Simulation summary

Calculations on ZrPt<sub>5</sub>Al [C2/m, #12] with r²SCAN yield a density of 16.54 g/cm³, an energy above competing phases of 35 meV/atom, a cohesive energy of 6.38 eV/atom and a states at Fermi level of 0.26 per eV per atom.
With r²SCAN, we obtain for rock-salt hafnium mononitride a formation energy of -1.88 eV per atom. Experimentally, it has a formation enthalpy of -88.24 kcal/mol, or -1.913 eV/atom (cubic).
With HSEsol, we obtain for Ag<sub>16</sub>PbMg<sub>8</sub>Si<sub>7</sub>Se<sub>32</sub> [P-42m, #111] a volume of 24.8 Å³ per atom.
With r²SCAN, we obtain for Co<sub>2</sub>FeTl [Cmcm, #63] a formation energy of 0.31 eV per atom.
Calculations on Ag<sub>12</sub>RhWO<sub>8</sub>(PO<sub>4</sub>)<sub>2</sub> [F23, #196] with r²SCAN yield a density of 6.86 g/cm³, an energy above competing phases of 119 meV/atom and a cohesive energy of 4.05 eV/atom.
Calculations on Pr12In5As9 [P31m] with r2SCAN+rVV10 yield a formation energy of -1.41 eV per atom.
Calculations on RbSnGeSiP<sub>3</sub> [Pnma, #62] with HSE yield a calculated least direct gap of 1.81 eV.
With HSE06, as a correction to r2SCAN+rVV10, we obtain for LaBi<sub>5</sub>O<sub>9</sub> (010) [Cm, #8] (remark: a learned potential puts a cut that couldn't be used 0.21 J/m² lower; the crystal distorts in a learned potential) an ionisation energy by HSE06 of 5.00 eV and an electron affinity by HSE06 at the most stable face of 2.87 eV.